First-principles data

With r2SCAN molecular dynamics, we obtain for one impact of a neutral 25 eV Br atom on pristine ($\bar{1}$11) facet of m-HfO$_2$ (normal incidence, impact parameters 0.80 Å to O (1.2 Å deep) and 1.59 Å to Hf (1.2 Å deep), slab at 0 K, depth measured from the topmost host atom, positive inward) (remark: one trajectory, not a mean) a depth of the projectile at t = 46.7 fs of 0.21 angstrom, a depth of the projectile at t = 58.6 fs of 0.62 angstrom, a depth of the projectile at t = 123.7 fs of 1.13 angstrom, a depth of the projectile at t = 192.7 fs of 0.08 angstrom, a depth of the projectile at t = 279.2 fs of -1.54 angstrom and a depth of the projectile at t = 362.5 fs of -1.86 angstrom.
With r2SCAN molecular dynamics, we obtain for one impact of a neutral 75 eV Ar atom on Cl-passivated 2×1 Si(100) surface with each dimer atom capped by a single Cl (normally incident, offset 0.1 Å from the centre of the widest interatomic gap at the top, straight-line path 1.90 Å from one Si 1.2 Å below the top and 0.15 Å from a second Si 2.5 Å below the top, T$_s$ = 0 K, depth positive into the host from its highest atom, negative above) (remark: the slab is thin for this impact; one trajectory, not a mean) a depth of the projectile at t = 21.3 fs of -0.71 angstrom, a depth of the projectile at t = 24.7 fs of -0.06 angstrom, a depth of the projectile at t = 33.9 fs of 1.44 angstrom, a depth of the projectile at t = 44.3 fs of 1.88 angstrom, a depth of the projectile at t = 187.4 fs of 3.92 angstrom and a depth of the projectile at t = 355.4 fs of 3.60 angstrom.
With r2SCAN molecular dynamics, we obtain for one impact of a neutral 50 eV Ar atom on adsorbate-free Si$_{0.5}$Ge$_{0.5}$(100) with p(2×2) dimer buckling (incident at 30° from the normal, on a line that passes 1.60 Å from Ge 1.5 Å below the top and 0.75 Å from Ge 2.9 Å below the top, slab at 0 K, depths below the host's highest atom, negative above it) (remark: one trajectory, not a mean) a depth of the projectile at t = 26.8 fs of 1.22 angstrom, a depth of the projectile at t = 31.3 fs of 1.59 angstrom, a depth of the projectile at t = 49 fs of 1.35 angstrom, a depth of the projectile at t = 72 fs of 0.50 angstrom, a depth of the projectile at t = 103.2 fs of -1.30 angstrom and a depth of the projectile at t = 125.8 fs of -2.76 angstrom.
Calculations on one impact of a neutral 25 eV Ar atom on α-cristobalite SiO2(101) with 4.9 F per nm² (incident along the normal, on a line that passes 0.67 Å from F 0.9 Å above the top and 1.21 Å from Si 0.6 Å below the top, slab at 0 K, depths below the host's highest atom, negative above it) with r2SCAN molecular dynamics (remark: one trajectory, not a mean) yield a depth of the projectile at t = 1.2 fs of -4.07 angstrom, a depth of the projectile at t = 7.1 fs of -3.42 angstrom, a depth of the projectile at t = 13 fs of -2.78 angstrom, a depth of the projectile at t = 20.4 fs of -2.08 angstrom, a depth of the projectile at t = 31.6 fs of -1.48 angstrom and a depth of the projectile at t = 42.7 fs of -1.07 angstrom.